Calculated properties

cesium nitrate (space group #62), (100) slab by r2SCAN+rVV10 => surface energy 0.22 J/m2
ZnBeTe2 (space group I-42d) by r2SCANh => calculated band gap 2.88 eV
NbMoO₄ (space group #60) by r2SCAN => largest atomic moment 0.88 μB, magnetisation 0.00 T
Th₃As₅S (space group #59) by r2SCAN => shear modulus 54 GPa, Young's modulus 137 GPa
Sr₂NiBi (space group #62), (001) slab by PBEsol => surface energy 0.61 J/m2
Rh5Bi8 (space group C2/m) by r2SCAN+rVV10 => bulk modulus 65 GPa
LuHO (space group F-43m) by r2SCAN+U, at the ground state's structure => estimated depth of Ce³⁺'s 5d level below the conduction band 0.98 eV
Hf₄PtC₃ (space group #194), rich: C by r2SCAN => surface energy of the lowest termination of the easiest face at the C-rich limit 1.76 J/m²
tantala (space group #12), (112̄) slab by r2SCAN => surface energy 0.58 J/m2
Zn₁₆Sn₁₆As₈P₂₃N (space group #3) by r2SCANh => calculated band gap 1.14 eV
InGa14Sb3As12 (space group I-4) by r2SCAN+rVV10 => volume 24.0 Å³/atom
BaIn₂O₄ (space group #227), ion: H, by: interstitial, directions: 3 by HSE06 (on a learned potential's structures, which DFT didn't relax again where its forces were small, with any size correction from that potential's own relaxations, and in HSE06's lattice) => migration barrier for interstitial H in all three directions, by HSE06 0.52 eV
Al8V7O25(BO3) (space group P1) by HSE06 (remark: the magnetic order is undecided) => magnetic moment 0.14 μB/atom
Na₂ZnGeO₄ (space group #7) by HSE06 => calculated band gap 4.55 eV
Th₃Pt₄ (space group #148), (011̄2) slab by r2SCAN => surface energy 1.34 J/m2
LiAg₂SbS₄ (space group #82) by an optimally tuned hybrid (PBE-based, with a spin-orbit correction) => calculated excess of the least direct gap over the band gap, by the optimally tuned hybrid 0.00 eV
NbGe (space group #198) by r2SCAN => volume 16.9 Å³/atom
TlHf₂S₄ (space group #62), (100) slab by r2SCAN => surface energy 0.31 J/m2
AgCu₂TaTe₂S₂ (space group #119) by r2SCAN => shear modulus 19 GPa, Young's modulus 48 GPa
Sc3Hf4NbN8 (space group P4/mmm) by r2SCAN => formation energy -1.97 eV/atom
Mg15ZnS16 (space group P-42m) by r2SCAN => depth of the self-trapped hole's level 0.73 eV, hole self-trapping energy 0.14 eV
Ni₃Ga₃Ge₂ (space group #166), (0001) slab, spin-restricted by r2SCAN => surface energy 1.15 J/m2
Sr₂CoBON (space group #129) by r2SCAN+rVV10 => density 5.27 g/cm³, cohesive energy 5.27 eV/atom, states at Fermi level 0.203 per eV per atom
ScHf₃N₄Te₂ (space group #164) by r2SCAN => shear modulus 62 GPa, Young's modulus 159 GPa